First-principles data

* free-standing (010) slab of monoclinic (P21/c) HfO2 with 6 cation layers, with 2 × (O replaced by NH) on each face per 26 Å² cell: r2SCAN+rVV10 (remark: not checked against measurements) average nearest-neighbour bond length in cation plane 1 counted inwards from the surface (mean of upper and lower faces) 2.108 angstrom, average nearest-neighbour bond length in cation plane 2 counted inwards from the surface (mean of upper and lower faces) 2.143 angstrom, average nearest-neighbour bond length in cation plane 3 counted inwards from the surface (mean of upper and lower faces) 2.122 angstrom
* unsupported (101) nanosheet comprising 8 cationic layers of t-Hf0.5Zr0.5O2 (P42/nmc), indexed on a 3.6 × 3.6 × 5.2 Å cell, Hf and Zr in alternate planes, bare: r2SCAN+rVV10 (remark: not checked against measurements) average nearest-neighbour bond length in cation plane 1 counted inwards from the surface (mean of upper and lower faces) 2.159 angstrom, average nearest-neighbour bond length in cation plane 2 counted inwards from the surface (mean of upper and lower faces) 2.155 angstrom, average nearest-neighbour bond length in cation plane 3 counted inwards from the surface (mean of upper and lower faces) 2.154 angstrom, average nearest-neighbour bond length in cation plane 4 counted inwards from the surface (mean of upper and lower faces) 2.151 angstrom
* a free-standing (100) film of 8 cation layers cut from polar orthorhombic (Pca21) ZrO2, polar axis c, in-plane lattice relaxed, with areas as cut, bare: r2SCAN+rVV10 (remark: not checked against measurements; the film left that phase as it relaxed, and what it became depends on the search) average nearest-neighbour bond length in cation plane 1 counted inwards from the surface (mean of upper and lower faces) 2.075 angstrom, average nearest-neighbour bond length in cation plane 2 counted inwards from the surface (mean of upper and lower faces) 2.126 angstrom, average nearest-neighbour bond length in cation plane 3 counted inwards from the surface (mean of upper and lower faces) 2.141 angstrom, average nearest-neighbour bond length in cation plane 4 counted inwards from the surface (mean of upper and lower faces) 2.140 angstrom
* free-standing rutile (P42/mnm) GeO2(110) slab with 4 cation layers, 2×1 cell, with 2 × (O replaced by 2 F) on each face per 36 Å² cell: r2SCAN+rVV10 (remark: not checked against measurements) average nearest-neighbour bond length in cation plane 1 counted inwards from the surface (mean of upper and lower faces) 1.870 angstrom, average nearest-neighbour bond length in cation plane 2 counted inwards from the surface (mean of upper and lower faces) 1.887 angstrom
* 10-cation-layer free-standing (11-20) slab of hexagonal wurtzite AlN (P63mc), with 3 HF taken up on each face per 27 Å² cell: r2SCAN+rVV10 (remark: not checked against measurements) average nearest-neighbour bond length in cation plane 1 counted inwards from the surface (mean of upper and lower faces) 1.829 angstrom, average nearest-neighbour bond length in cation plane 2 counted inwards from the surface (mean of upper and lower faces) 1.854 angstrom, average nearest-neighbour bond length in cation plane 3 counted inwards from the surface (mean of upper and lower faces) 1.894 angstrom, average nearest-neighbour bond length in cation plane 4 counted inwards from the surface (mean of upper and lower faces) 1.886 angstrom, average nearest-neighbour bond length in cation plane 5 counted inwards from the surface (mean of upper and lower faces) 1.889 angstrom
* free-standing β-Ga2O3 (-201) slab (C2/m phase) with 6 cation layers, indexed on a 12.2 × 3.0 × 5.8 Å cell, at +2% biaxial strain, bare: r2SCAN+rVV10 (remark: not checked against measurements) average nearest-neighbour bond length in cation plane 1 counted inwards from the surface (mean of upper and lower faces) 1.932 angstrom, average nearest-neighbour bond length in cation plane 2 counted inwards from the surface (mean of upper and lower faces) 1.938 angstrom, average nearest-neighbour bond length in cation plane 3 counted inwards from the surface (mean of upper and lower faces) 1.944 angstrom
* isolated slab of 12 cation layers cleaved from bulk α-Al2O3 (corundum, R-3c) along the (0001) plane, indexed on a 4.8 × 4.8 × 13.0 Å cell, bare: r2SCAN+rVV10 (remark: not checked against measurements) average nearest-neighbour bond length in cation plane 1 counted inwards from the surface (mean of upper and lower faces) 1.798 angstrom, average nearest-neighbour bond length in cation plane 2 counted inwards from the surface (mean of upper and lower faces) 1.901 angstrom, average nearest-neighbour bond length in cation plane 3 counted inwards from the surface (mean of upper and lower faces) 1.903 angstrom, average nearest-neighbour bond length in cation plane 4 counted inwards from the surface (mean of upper and lower faces) 1.899 angstrom, average nearest-neighbour bond length in cation plane 5 counted inwards from the surface (mean of upper and lower faces) 1.899 angstrom, average nearest-neighbour bond length in cation plane 6 counted inwards from the surface (mean of upper and lower faces) 1.899 angstrom
* 12-cation-layer free-standing (110) slab of NaCl-type ZnO (Fm-3m), bare: r2SCAN+rVV10 (remark: not checked against measurements) average nearest-neighbour bond length in cation plane 1 counted inwards from the surface (mean of upper and lower faces) 2.072 angstrom, average nearest-neighbour bond length in cation plane 2 counted inwards from the surface (mean of upper and lower faces) 2.105 angstrom, average nearest-neighbour bond length in cation plane 3 counted inwards from the surface (mean of upper and lower faces) 2.133 angstrom, average nearest-neighbour bond length in cation plane 4 counted inwards from the surface (mean of upper and lower faces) 2.127 angstrom, average nearest-neighbour bond length in cation plane 5 counted inwards from the surface (mean of upper and lower faces) 2.131 angstrom, average nearest-neighbour bond length in cation plane 6 counted inwards from the surface (mean of upper and lower faces) 2.130 angstrom